Simulation summary

1. BaMgAu2Zn2 (#164), (10-10) face, d_slab = 3.9 Å: HSE (remark: doubtful) work function Φ 3.93 eV
2. RuAl12 (#204): r²SCAN lattice parameter along the a axis 7.464 Å, mass density 3.393 g/cm3, ⟨dNN⟩ 2.694 Å, minimum atomic pair distance r_min 2.694 Å
3. Pd7InSb2As2 (#12), (001) face, d_slab = 15.1 Å: GGA-PBEsol computed Eg 0.00 eV
4. Rb2FeH4 (#139): r²SCAN mass density 2.608 g/cm3, ⟨dNN⟩ 2.008 Å, lattice parameter along the a axis 6.208 Å, unit-cell parameter c 7.627 Å, mean bond length at the Rb site for 8-fold coordination 2.962 Å
5. LuTlS2 (#166), (11-20) face, d_slab = 7.7 Å: HSEsol conduction band minimum below the vacuum level 2.99 eV
6. 1T-PtTe2, indium-on-platinum substitution, on 1 of 9 sublattice sites: GGA-PBEsol (remark: doubtful: it relaxed to a cell whose proportions differ from the given one's by over 8%) density of states within about 0.4 eV of the Fermi energy 0.417 states/eV per atom
7. Nb3WCN3 (#156), (11-20) face, d_slab = 4.4 Å: HSE computed Eg 0.00 eV
8. Fe5Ni6Ge, (001) film, ca. 10 Å thick, in the ordered crystal's own setting, outermost Fe sites occupied by Co: HSE computed Eg 0.00 eV
9. Mg2VI6 (#12), sheet, 1-layer-thick film: HSE06+D3(BJ) conduction band minimum below the vacuum level 2.51 eV
10. RhTeBr (#156), sheet, thickness of 2 layers: LDA+SOC cleavage energy Ecl 0.21 J/m2
11. Mo8IrRuPt4Ni2 (#44): r²SCAN atomic volume 14.6 Å3/atom
12. MgGa2HfO6 (#146), neutral copper in an interstitial position, 40 atoms per supercell, pure elements as reference: HSE (remark: doubtful: it includes the strain energy of another functional's geometry) formation energy 5.54 eV
13. Ni3Sb2As2 (#14): r²SCAN density of states within about 0.4 eV of the Fermi energy 0.479 states/eV per atom
14. Sr2Pd2Ga (#43): GGA-PBEsol lowest zone-centre optic mode frequency (negative when imaginary) 65.82 cm⁻¹
15. SrPt2In3 (#63): SG4 (remark: doubtful: it includes the strain energy of another functional's geometry) ΔEf -0.55 eV atom⁻¹
16. CuSbS2 (#15), (001) face, d_slab = 8.0 Å: MS-B86bl conduction band minimum below the vacuum level 4.10 eV [experiment: CuSbS2 (phase not stated): electron affinity 3.43 eV (measured ionisation energy minus 300 K indirect gap, XPS and optical absorption)]
17. IrIn3 (#63), neutral vacancy on the indium sublattice (12-fold site), In-rich limit, 24-atom supercell: optB88-vdW (remark: doubtful: it includes the strain energy of another functional's geometry) formation energy 0.81 eV
18. Ti4GaS8 (F-43m), (001) surface, 4.9 Å film: SevenNet-l3i5 (machine-learned potential) surface energy σ 0.23 J/m2
19. TaVN (#156), molybdenum-on-tantalum substitution, on 1 of 9 sublattice sites: r²SCAN+SOC density of states within about 0.4 eV of the Fermi energy 0.548 states/eV per atom
20. Te2SeO7, bismuth-on-tellurium substitution in a sheet, on 1 of 8 sublattice sites: HSE computed largest energy gap near the Fermi level 3.252 eV, computed E_gap (HOMO-LUMO) 1.194 eV, cell spin magnetic moment 1 μB, maximum local spin moment 0.168 μB
21. scheelite-type LiBiF4, (101) face, d_slab = 14.3 Å: DFT-LDA computed Eg (direct) 4.784 eV
22. GeSH2 (Cm), neutral S-on-Ge antisite, 36-atom cell: r²SCAN cell spin magnetic moment 2 μB, maximum local spin moment 0.517 μB
23. RbAlO2 (I-42d), (110) surface, 11.9 Å film: HSE12s conduction band minimum below the vacuum level 1.23 eV
24. SnGeSi4 (P3m1): GGA-PBEsol density of states within about 0.4 eV of the Fermi energy 0.104 states/eV per atom
25. RbSr2BiO5 (Immm), N substituting for O (6-fold site), 1 in 20: WC cell spin magnetic moment 1 μB, maximum local spin moment 0.792 μB
26. Ir7Co (Fm-3m), Al substituting for Co, 1 in 4: HSE density of states within about 0.4 eV of the Fermi energy 0.534 states/eV per atom, spin polarisation near the Fermi level -7.97 %, cell spin magnetic moment 8.921 μB, maximum local spin moment 2.444 μB
27. KCaBiI6 (#149): GGA-PBEsol atomic volume 45.0 Å3/atom
28. V2Mo3 (#166), (10-11) face, d_slab = 3.6 Å: GGA-PBEsol surface energy σ 3.27 J/m2
29. Hf2Nb2TiC5 (R3m): optB88-vdW density of states within about 0.4 eV of the Fermi energy 0.290 states/eV per atom
30. MgGaAlSe2STe (#1): GGA-PBEsol (remark: doubtful: two programs disagree under PBEsol) hole eff. mass (directional harmonic avg.) 1.091 m₀
31. MgCu2SiS4 (I-42m), Sb substituting for Si, 1 in 4: HSE (remark: doubtful: it includes the strain energy of another functional's geometry) energy of substitution 3.04 eV
32. Sc2In3GaN6 (#12), neutral vacancy on the nitrogen sublattice (next to 1 Ga, 4 In and 1 Sc), 36 atoms per supercell: r²SCAN mean outward NN displacement Δr around the defect 0.010 Å, maximum atomic displacement in the host lattice 0.285 Å